DFT results

W2SrO6 (010) surface (space group C2/m, monoclinic), d_slab = 17.6 Å by HSE06 hybrid DFT -> E_vac − E_VBM 6.74 eV
Cd3ZnSe3Te (space group Cm), (010) surface, 4.3 Å film by DFT (PBEsol) -> E_vac − E_VBM 5.82 eV
Mn2CdBr6, neutral manganese vacancy in a sheet, periodic cell with 36 atoms by HSE06 hybrid DFT -> E_vac − E_VBM 6.67 eV
ZnTeMoO6 (space group P21212, orthorhombic), sheet, 2L by sX-LDA -> E_vac − E_VBM 9.05 eV
YAgSe2 (space group P212121), (001) surface, 20.4 Å film by HSE06 hybrid DFT -> E_vac − E_VBM 6.38 eV
BaCu2Te2 (space group Pnma), (010) surface, 8.8 Å film by BEEF-vdW -> E_vac − E_VBM 4.10 eV
GaIn4As4Sb (010) surface (space group Imm2, orthorhombic), d_slab = 8.6 Å by r2SCAN meta-GGA -> E_vac − E_VBM 4.85 eV
Al2BP2As (space group I-4m2), (100) surface, 7.3 Å film by r²SCAN+D4+SOC -> E_vac − E_VBM 5.11 eV
Mg2SSe (110) surface (space group I-42d, tetragonal), d_slab = 12.3 Å by PBEsol+D3 -> E_vac − E_VBM 6.15 eV
Mg2Sc2MnS6, (110) film, about 10 Å thick (on the ordered crystal's own axes) by HISS -> E_vac − E_VBM 6.23 eV
Ga4BP4Sb, (11-20) film, around 8 Å in thickness, indices relative to the ordered structure's axes, outermost P exchanged for As by WC -> E_vac − E_VBM 4.68 eV
NaH2I (space group P21/m, monoclinic), sheet, 3L by rev-vdW-DF2 -> E_vac − E_VBM 5.99 eV
RaS2 (010) surface (space group C2/c, monoclinic), d_slab = 9.6 Å by HSE06 hybrid DFT -> E_vac − E_VBM 4.86 eV
PtBaTeO6 (11-20) surface (space group P312, trigonal), d_slab = 10.5 Å by HSE06 hybrid DFT (remark: doubtful: the cells may differ in a second way, such as a distortion that only some of them made, so their differences needn't come from the stated change) -> E_vac − E_VBM 6.56 eV
Sn3Te2S4, sheet by TPSS -> E_vac − E_VBM 6.02 eV
AgIBr2 (100) surface (space group C2/m, monoclinic), d_slab = 7.4 Å by DFT (PBEsol) -> E_vac − E_VBM 5.51 eV